Calculated properties

| formula | space group | case | method | result |
|---|---|---|---|---|
| LaYO3 | P3m1 | -1.5% biaxial strain in the (10-10) plane, other dimensions held | PBEsol | ΔE vs. the undeformed cell 6.367 meV/atom; mean in-plane stress σ∥ (positive = tensile) -4.504 GPa |
| SrCuO2 | Cmcm | -1% biaxial strain in the (001) plane | PET-OMAD-S (machine-learned potential) | ΔE vs. the undeformed cell 1.654 meV/atom; mean in-plane stress σ∥ (positive = tensile) -1.966 GPa |
| BaCo2AsPO8 | R3 | biaxially strained by -3% in the (0001) plane | PET-OMat-S (machine-learned potential) | ΔE vs. the undeformed cell 14.63 meV/atom; mean in-plane stress σ∥ (positive = tensile) -6.014 GPa |
| Zr5AgSb3 | P6_3/mcm | +1.6% axial strain in the [11-20] direction | PET-OMat-S (machine-learned potential) | ΔE vs. the undeformed cell 2.675 meV/atom; uniaxial stress (tension positive) 2.463 GPa |
| ordered Ga0.75Al0.25As | Pm | biaxially strained by +2% in the (001) plane | GFN1-xTB (tight binding) | ΔE vs. the undeformed cell 6.659 meV/atom; mean in-plane stress σ∥ (positive = tensile) 2.190 GPa |
| B2 cobalt monosilicide | - | biaxially strained by +1.2% in the (111) plane | PET-OMat-S (machine-learned potential) | ΔE vs. the undeformed cell 2.899 meV/atom; mean in-plane stress σ∥ (positive = tensile) 3.626 GPa |
| KAgBr2 | P-3m1 | biaxially strained by -0.75% in the (0001) plane | CHGNet 0.3.0 (machine-learned potential) | ΔE vs. the undeformed cell 0.242 meV/atom; mean in-plane stress σ∥ (positive = tensile) -0.170 GPa |
| FePtNi6 | P4/mmm | +2.4% shear strain between [110] and [001] | PET-OMat-S (machine-learned potential) | ΔE vs. the undeformed cell 2.487 meV/atom; stress in shear 2.884 GPa |